## Ca2CuAuZn4Sn2 (space group Amm2)
HSE06 hybrid DFT results
density of states within about 0.4 eV of the Fermi energy: 0.349 states/eV per atom
ω_max(Γ) of the simulation cell: 215.5 cm-1
ΔH_mix relative to CaAuZn2Sn (I4mm) and CaCuZn2Sn (I4mm): -3.380 meV per atom

## tungsten pentafluoride (space group C2/c), +2.4% biaxial strain in the (001) plane
rVV10 results
density of states within about 0.4 eV of the Fermi energy: 0.586 states/eV per atom
strain energy: 1.516 meV per atom
average in-plane normal stress (+ tensile, − compressive): 0.680 GPa

## In4Al2N5Sb (space group P3m1)
HSE06 hybrid DFT results
remark: doubtful
density of states within about 0.4 eV of the Fermi energy: 0.107 states/eV per atom

## Ir2AgAuSn8 (space group I4/mmm), +4.5% shear strain between [001] and [100]
r2SCAN meta-GGA results
density of states within about 0.4 eV of the Fermi energy: 0.395 states/eV per atom
strain energy: 3.522 meV per atom
shear stress component: 1.052 GPa

## TiTe2Se (space group P21/m)
rVV10 results
density of states within about 0.4 eV of the Fermi energy: 0.328 states/eV per atom
VRH shear modulus G: 21.56 GPa
Hill Young's modulus E_H: 54.64 GPa
ω_max(Γ) of the simulation cell: 259.4 cm-1
ΔH_mix relative to TiSe3 (P21/m) and TiTe3 (P21/m): -15.98 meV per atom
Poisson's ratio ν_H in the Hill approximation: 0.267

## hcp Zn (space group P63/mmc)
optB88-vdW results
density of states within about 0.4 eV of the Fermi energy: 0.285 states/eV per atom
Drude plasma energy ħω_p averaged over directions: 9.510 eV
in-plane Drude plasma frequency: 9.129 eV
ħω_p,c: 10.23 eV
orientation-averaged ρλ product: 7.526 10⁻¹⁶ Ω m²
ρλ perpendicular to the c-axis: 8.078 10⁻¹⁶ Ω m²
expt.: plasma energy 10.01 eV, plasma energy 10 eV

## Ga2Ru (space group P4/mmm)
DFT (PBEsol) results
density of states within about 0.4 eV of the Fermi energy: 0.388 states/eV per atom
VRH shear modulus G: 72.45 GPa
Hill Young's modulus E_H: 186.5 GPa
ω_max(Γ) of the simulation cell: 321.5 cm-1
Drude plasma energy ħω_p averaged over directions: 6.562 eV
in-plane Drude plasma frequency: 6.870 eV

## Rh6Lu2YCa3 (space group Cmmm)
r²SCAN+D3(BJ)-ATM results
density of states within about 0.4 eV of the Fermi energy: 0.357 states/eV per atom
ΔH_mix relative to CaYRh2 (P4/mmm) and CaLuRh2 (P4/mmm): 1.687 meV per atom

## Hf4GaGe (space group I422)
TPSS results
density of states within about 0.4 eV of the Fermi energy: 0.767 states/eV per atom

## Mo2WTaS8 (space group P3m1), on the lattice of TaWV2S8
r²SCAN+rVV10 results
density of states within about 0.4 eV of the Fermi energy: 0.176 states/eV per atom

## AgAuSc (space group P4/mmm)
DFT-LDA results
density of states within about 0.4 eV of the Fermi energy: 0.354 states/eV per atom

## CuVTi2 (space group P42/mmc)
BEEF-vdW results
density of states within about 0.4 eV of the Fermi energy: 1.165 states/eV per atom

## Rh2MoMg (space group Cmmm)
DFT (PBEsol) results
density of states within about 0.4 eV of the Fermi energy: 0.657 states/eV per atom
ω_max(Γ) of the simulation cell: 332.7 cm-1

## Ag2Zr8InMg (space group I4/mmm), on the lattice of MgInZr8Cu2
DFT (PBEsol) results
density of states within about 0.4 eV of the Fermi energy: 0.858 states/eV per atom

## Zr3HfSb2 (space group P1)
optPBE-vdW results
density of states within about 0.4 eV of the Fermi energy: 0.717 states/eV per atom
ΔH_mix relative to Zr2Sb (I4/mmm) and Hf2Sb (I4/mmm): 0.117 meV per atom

## Ti4Si3Ge (space group Cm)
r²SCAN+SOC results
density of states within about 0.4 eV of the Fermi energy: 0.449 states/eV per atom